Simulation summary

As_{Te} (site 2 of 3) in 1T'-TaTe2 [C2/m, #12] (1 of 18 replaced) was studied in r²SCAN+D3(BJ), where its mean distance from the doped site to its 3 nearest neighbours equals 2.615 Å.
Within r²SCAN, Ge_{Sb} in cubic La3Cu3Sb4 [I-43d, #220] (6.25% Ge substitution) (remark: doubtful) is found to have a mean distance from the doped site to its 3 nearest neighbours of 2.593 Å.
Within r²SCAN+D3(BJ), Bi substituting for Se (next to 1 Sn and 2 Zr) in ZrSnS2Se2 [C2/m] (1 in 8) is found to have a mean distance from the doped site to its 3 nearest neighbours of 2.917 Å and a change in volume per atom of 4.722 %.
Within r²SCAN, Si_{B} in rhombohedral RaB2PbO6 [R-3, #148] (1 of 8 replaced) is found to have a mean distance from the doped site to its 3 nearest neighbours of 1.699 Å and a change in volume per atom of 1.377 %.
Nb_{Ba} in rhombohedral Ba2BiTaO6 [R-3, #148] (1 of 6 replaced) was studied in HSE, where its mean distance from the doped site to its 3 nearest neighbours equals 2.007 Å and its change in volume per atom equals 4.948 %.
Cl_{B} (site 1 of 2) in hexagonal Ta3AlB8 [P6/mmm, #191] (12.5% Cl substitution) was studied in r²SCAN, where its mean distance from the doped site to its 3 nearest neighbours equals 2.527 Å and its change in volume per atom equals 21.29 %.
Within r²SCAN, S substituting for Se in TaNbSe8 [P422] (6.25% S) is found to have a mean distance from the doped site to its 3 nearest neighbours of 2.514 Å.
N_{O} (site 2 of 6) in orthorhombic MoW2O8 [Amm2, #38] (12.5% N substitution) was studied in r²SCAN (remark: doubtful: the result may have an error that comes from the set-up or the analysis), where its mean distance from the doped site to its 3 nearest neighbours equals 2.026 Å.